DFT results

(100) Ag2AsSbSr surface (P4/nmm), 11.5 Å film by LDA (remark: doubtful: it includes the strain energy of another functional's geometry) -> surface energy 0.8 J/m²
GaSb3SnZn (Imm2), neutral antimony antisite on the tin site (Sb_{Sn}), 30-atom cell, from the pure elements by r2SCAN -> defect formation energy 0.9 eV
(100) Cu3Pd surface (I4/mmm), 9.2 Å film by TM -> work function 4.8 eV
O4ScTa (Cmmm) by PBEsol -> hole mass (harmonic mean over directions) 2.112 m_e
Ta2Te3 (P2_1/m), freestanding sheet, 1 layer by r2SCAN+D3(BJ) -> cleavage energy 0.5 J/m²
Sc5Se4Si, thin film exposing the (100) face, about 9 Å thick ({310} on the underlying cubic axes), with S for the outermost Se by PBEsol -> work function 3.1 eV
InNiPdY, thin film exposing the (110) face, about 9 Å thick by TASK -> density of states within about 0.2 eV of the Fermi level 0.513 states/eV per atom
GaPdRuZr (I-4m2) by PET-OMat-S (machine-learned potential) -> elastic constant C44 70.86 GPa, Poisson's ratio (Hill average) 0.351, longitudinal speed of sound in a polycrystal 5.045 km/s, transverse speed of sound in a polycrystal 2.420 km/s, elastic Debye temperature 320.6 K
Ni2PdPtSi4 (Pm) by PBEsol -> longitudinal speed of sound in a polycrystal 5.938 km/s, transverse speed of sound in a polycrystal 3.099 km/s, elastic Debye temperature 435.7 K
(110) Al5MgSc4 surface (P4/mmm), 8.9 Å film by HSE12s (remark: doubtful: it includes the strain energy of another functional's geometry) -> surface energy 1.2 J/m²
Cu8GaY3 (Cm), scandium replacing yttrium (Sc_{Y}) (next to 12 Cu, 1 Ga and 3 Y), 1 in 9 by BEEF-vdW -> density of states within about 0.4 eV of the Fermi level 0.565 states/eV per atom
B2Mo3 (P4/mbm) by SG4 -> density of states within about 0.4 eV of the Fermi level 0.521 states/eV per atom